{"compound": "a-In–Ga–Zn–O with cation ratio In:Ga:Zn = 10:1:1", "system": "In atom (neighbours O at 2.10, 2.14, 2.14 and 2.21 Å; H at 1.80 Å; nearest metal In at 3.32 Å; 1.8 Å from the defect) at an O vacancy with one H 3.1 Å away (charge -1; as H on metal; the missing O was bonded to 4 In; the metals nearest to the vacant site are In at 1.7 Å, In at 1.9 Å, In at 2.2 Å, In at 3.1 Å and In at 3.7 Å)", "method": "LAK ΔSCF on r2SCAN geometries", "remark": "not checked against measurements; a learned potential made the glass; it may ionize in a larger cell; metals trap two of the electrons, and in HSE06 such forms are almost never as stable as charge +1; without the cell's charged background, about 0.2 eV higher per unit of positive charge", "ΔBE(In 3d) relative to the In mean in the defect-free film [eV]": 0.15}
{"compound": "amorphous In-Ga-Zn oxide (In:Ga:Zn = 1:1:2)", "system": "In atom (with a share of the trapped electrons; neighbours O at 2.22, 2.26 and 2.29 Å; H at 2.09 Å; nearest metal Zn at 2.74 Å; 2.09 Å from the defect) at an O vacancy holding one H (charge -1; as H on metal; the missing O was bonded to 1 In, 1 Ga and 1 Zn; nearest metals Ga at 1.7 Å, In at 2.2 Å, Zn at 2.4 Å, Zn at 3.1 Å and Zn at 3.2 Å)", "method": "HSE06 ΔSCF on r2SCAN geometries", "remark": "not checked against measurements; a learned potential made the glass; it may ionize in a larger cell; metals trap two of the electrons, and in HSE06 such forms are almost never as stable as charge +1; without the cell's charged background, about 0.2 eV higher per unit of positive charge", "ΔBE(In 3d) relative to the In mean in the defect-free film [eV]": -0.59}
{"compound": "amorphous ternary oxide containing indium and gallium in a mole ratio of 3 to 1", "system": "In atom (neighbours O at 2.08, 2.13, 2.17, 2.19, 2.42 and 2.44 Å; nearest metal In at 3.27 Å; 2.18 Å from the defect) at an O vacancy (charge +2; the missing O was bonded to 4 In; nearest metals In at 2.1 Å, In at 2.2 Å, In at 2.4 Å, In at 2.6 Å and In at 3.5 Å)", "method": "LAK ΔSCF on r2SCAN geometries", "remark": "not checked against measurements; a learned potential made the glass; the structure isn't a minimum in HSE06; without the cell's charged background, about 0.2 eV higher per unit of positive charge", "ΔBE(In 3d) relative to the In mean in the defect-free film [eV]": 0.37}
{"compound": "amorphous In-Ga-Zn oxide (In:Ga:Zn = 2:1:2)", "system": "metal atom (of those within 4 Å) whose 1s level changes most at interstitial H (charge +1)", "method": "HSE06 ΔSCF on r2SCAN geometries", "remark": "not checked against measurements; a learned potential made the glass; without the cell's charged background, about 0.2 eV higher per unit of positive charge; some sites include a lasting rearrangement of the glass", "mean shift in In 3d core-electron binding energy (ΔCEBE) across 12 sites where the atom is indium, measured from that element's average in the defect-free film [eV]": 0.31, "ΔE_B(In 3d) relative to the In average in the defect-free film (minimum of 12 In sites) [eV]": -0.12, "highest In 3d core-level shift among 12 In sites, relative to the mean In 3d binding energy of the defect-free film [eV]": 0.69, "average In 3d binding energy shift of the 6 In atoms coordinated by 5 O, with respect to the In average in the defect-free film [eV]": 0.40, "average In 3d binding energy shift of the 5 In atoms coordinated by 6 O, with respect to the In average in the defect-free film [eV]": 0.13}
{"compound": "amorphous HfO2 on an amorphous In2O3 substrate", "system": "In atom (bonded to 5 O at 2.08 to 2.19 Å; 2.7 Å from the defect's centre; 3.5 Å into the amorphous In2O3 from the interface) at interstitial H (charge +1; 2.1 Å into the amorphous In2O3 from the interface) in a stack", "method": "PBEsol ΔSCF on HSE06 geometries", "remark": "atoms' shifts narrowly missed their lab check; one small model of the interface", "ΔBE(In 3d) vs. the interior mean of defect-free amorphous In2O3 [eV]": 0.31, "initial-state contribution to the In 3d core-level shift relative to the mean line position inside defect-free amorphous In2O3 [eV]": 0.30, "final-state contribution to the In 3d core-level shift relative to the mean line inside defect-free amorphous In2O3 [eV]": 0.01}
{"compound": "amorphous In-Ga-Zn oxide (In:Ga:Zn = 1:1:4)", "system": "In atom (with a share of the trapped electrons; neighbours O at 2.16, 2.20, 2.29, 2.40 and 2.55 Å; nearest metal Zn at 2.65 Å; 5.23 Å from the defect) at interstitial H (charge -1; as a hydroxyl; nearest metals Ga at 2.4 Å, Ga at 2.6 Å, Ga at 2.6 Å, Zn at 2.7 Å and Zn at 2.8 Å)", "method": "r2SCAN ΔSCF", "remark": "not checked against measurements; a learned potential made the glass; it may ionize in a larger cell; metals trap two of the electrons, and in HSE06 such forms are almost never as stable as charge +1; includes a lasting rearrangement of the glass; without the cell's charged background, about 0.2 eV higher per unit of positive charge", "ΔBE(In 3d) relative to the In mean in the defect-free film [eV]": -0.74}
{"compound": "amorphous ternary oxide containing indium and zinc in a mole ratio of 1 to 3", "system": "In atom (with a share of the trapped electrons; neighbours O at 2.12, 2.16 and 2.18 Å; H at 2.01 Å; nearest metal Zn at 2.68 Å; 1.53 Å from the defect) at an O vacancy holding one H (charge -1; as H on metal; the missing O was bonded to 1 In and 3 Zn; nearest metals In at 1.5 Å, Zn at 1.8 Å, Zn at 1.9 Å, Zn at 2.2 Å and In at 3.3 Å)", "method": "r2SCAN ΔSCF", "remark": "not checked against measurements; a learned potential made the glass; it may ionize in a larger cell; metals trap two of the electrons, and in HSE06 such forms are almost never as stable as charge +1; without the cell's charged background, about 0.2 eV higher per unit of positive charge", "ΔBE(In 3d) relative to the In mean in the defect-free film [eV]": -0.13}
{"compound": "amorphous ternary oxide containing indium and zinc in a mole ratio of 2 to 1", "system": "In atom (neighbours O at 2.10, 2.12, 2.17 and 2.32 Å; H at 1.77 Å; nearest metal In at 2.98 Å; 1.77 Å from the defect) at an O vacancy with one H 2.8 Å away (charge -1; as H on metal; the missing O was bonded to 3 In; the metals nearest to the vacant site are In at 1.4 Å, Zn at 2.0 Å, Zn at 2.4 Å, In at 2.5 Å and Zn at 3.2 Å)", "method": "HSE06 ΔSCF on r2SCAN geometries", "remark": "not checked against measurements; a learned potential made the glass; the structure isn't a minimum in HSE06; it may ionize in a larger cell; metals trap two of the electrons, and in HSE06 such forms are almost never as stable as charge +1; without the cell's charged background, about 0.2 eV higher per unit of positive charge", "ΔBE(In 3d) relative to the In mean in the defect-free film [eV]": 0.05}
{"compound": "amorphous SiO2 on an amorphous InGaZnO4 substrate", "system": "In atom (bonded to 5 O at 2.01 to 2.33 Å; 4.0 Å from the defect's centre; 0.7 Å into the amorphous SiO2 from the interface) at an O vacancy with added N (charge +5; 2.1 Å into the amorphous InGaZnO4 from the interface) in a stack", "method": "r2SCAN ΔSCF on HSE06 geometries", "remark": "atoms' shifts narrowly missed their lab check; one small model of the interface; includes a wider rearrangement of the stack; an unsure alignment; atoms move off their sites; the passivant doesn't stay bonded at the defect; a final state kept from drawing electrons into an empty level", "In 3d core-level shift (CLS) referenced to the same atom in the defect-free cell [eV]": 2.20}
{"compound": "amorphous form of In2O3", "system": "In atom (with a share of the trapped electrons; neighbours O at 2.07, 2.10, 2.17 and 2.27 Å; nearest metal In at 2.78 Å; 2.5 Å from the defect) at interstitial H (charge -1; as a hydroxyl; nearest metals In at 2.5 Å, In at 2.6 Å, In at 2.7 Å, In at 2.9 Å and In at 3.0 Å)", "method": "r2SCAN ΔSCF", "remark": "not checked against measurements; a learned potential made the glass; it may ionize in a larger cell; metals trap two of the electrons, and in HSE06 such forms are almost never as stable as charge +1; without the cell's charged background, about 0.2 eV higher per unit of positive charge", "ΔBE(In 3d) relative to the In mean in the defect-free film [eV]": -0.23}
{"compound": "a-In–Ga–Zn–O with cation ratio In:Ga:Zn = 5:1:3", "system": "In atom (with a share of the trapped electrons; neighbours O at 2.12, 2.13, 2.15 and 2.36 Å; nearest metal In at 2.90 Å; 1.72 Å from the defect) at an O vacancy holding one H (charge -1; as H on metal; the missing O was bonded to 4 In; nearest metals In at 1.7 Å, In at 1.8 Å, In at 2.2 Å, In at 2.4 Å and Zn at 3.2 Å)", "method": "LAK ΔSCF on r2SCAN geometries", "remark": "not checked against measurements; a learned potential made the glass; it may ionize in a larger cell; metals trap two of the electrons, and in HSE06 such forms are almost never as stable as charge +1; without the cell's charged background, about 0.2 eV higher per unit of positive charge", "ΔBE(In 3d) relative to the In mean in the defect-free film [eV]": -0.36}
{"compound": "a-InGaZnO4 obtained at a quenching rate of 270 K ps⁻¹", "system": "In atom (with a share of the trapped electrons; neighbours O at 2.09, 2.16, 2.23 and 2.49 Å; nearest metal In at 2.75 Å; 3.03 Å from the defect) at interstitial H (charge -1; as a hydroxyl; nearest metals Zn at 2.3 Å, Zn at 2.4 Å, In at 3.0 Å, Ga at 3.0 Å and In at 3.0 Å)", "method": "LAK ΔSCF on r2SCAN geometries", "remark": "not checked against measurements; a learned potential made the glass; metals trap two of the electrons, and in HSE06 such forms are almost never as stable as charge +1; without the cell's charged background, about 0.2 eV higher per unit of positive charge", "ΔBE(In 3d) relative to the In mean in the defect-free film [eV]": 0.01}
{"compound": "a-In–Ga–Zn–O with cation ratio In:Ga:Zn = 1:4:1", "system": "metal with a share of the trapped electrons at an O vacancy holding one H (charge -1; with two electrons trapped on metals)", "method": "HSE06 ΔSCF on r2SCAN geometries", "remark": "not checked against measurements; a learned potential made the glass; without the cell's charged background, about 0.2 eV higher per unit of positive charge; some sites may ionize in a larger cell; some sites include a lasting rearrangement of the glass; most sites are probably less stable than at charge +1", "ΔE_B(In 3d) relative to the In average in the defect-free film (minimum of 11 In sites) [eV]": -1.63, "highest In 3d core-level shift among 11 In sites, relative to the mean In 3d binding energy of the defect-free film [eV]": 0.08, "average In 3d binding energy shift of the 5 In atoms coordinated by 4 O, with respect to the In average in the defect-free film [eV]": -0.40, "average In 3d binding energy shift of the 3 In atoms coordinated by 5 O, with respect to the In average in the defect-free film [eV]": -1.00, "mean shift in Zn 2p core-electron binding energy (ΔCEBE) across 4 sites where the atom is zinc, measured from that element's average in the defect-free film [eV]": -0.09, "ΔE_B(Zn 2p) relative to the Zn average in the defect-free film (minimum of 4 Zn sites) [eV]": -0.59}
{"compound": "amorphous Al2O3 on an amorphous InGaZnO4 substrate", "system": "In atom (bonded to 1 N at 2.12 Å and 5 O at 2.17 to 2.45 Å; bonded to the added N; 1.0 Å into the amorphous InGaZnO4 from the interface) at an O vacancy with added N (charge -1; 0.1 Å into the amorphous InGaZnO4 from the interface) in a stack", "method": "PBEsol ΔSCF on HSE06 geometries", "remark": "atoms' shifts narrowly missed their lab check; one small model of the interface; includes a wider rearrangement of the stack", "In 3d core-level shift (CLS) referenced to the same atom in the defect-free cell [eV]": -0.45, "In 3d binding-energy shift excluding final-state screening, vs. the same atom with no defect [eV]": -0.34, "screening part of the defect-induced In 3d core-level shift (same atom, with vs. without the defect) [eV]": -0.11}
{"compound": "amorphous ternary oxide containing indium and gallium in a mole ratio of 1 to 1", "system": "In atom (with a share of the trapped electrons; neighbours O at 2.08, 2.10, 2.12 and 2.19 Å; nearest metal In at 3.00 Å; 1.97 Å from the defect) at an O vacancy (charge 0; the missing O was bonded to 3 In and 1 Ga; nearest metals In at 1.6 Å, In at 2.0 Å, Ga at 2.4 Å, In at 2.4 Å and In at 3.7 Å)", "method": "HSE06 ΔSCF on r2SCAN geometries", "remark": "not checked against measurements; a learned potential made the glass", "ΔBE(In 3d) relative to the In mean in the defect-free film [eV]": -0.09}
{"compound": "a-In–Ga–Zn–O with cation ratio In:Ga:Zn = 2:3:1", "system": "In atom (neighbours O at 2.15, 2.20, 2.21, 2.21 and 2.45 Å; H at 1.83 Å; nearest metal In at 3.00 Å; 1.83 Å from the defect) at an O vacancy holding two H (charge 0; as two H on metals; the missing O was bonded to 1 In and 2 Ga; nearest metals Ga at 1.8 Å, In at 2.2 Å, Ga at 2.4 Å, Ga at 3.4 Å and Ga at 3.8 Å)", "method": "LAK ΔSCF on r2SCAN geometries", "remark": "not checked against measurements; a learned potential made the glass", "ΔBE(In 3d) relative to the In mean in the defect-free film [eV]": 0.15}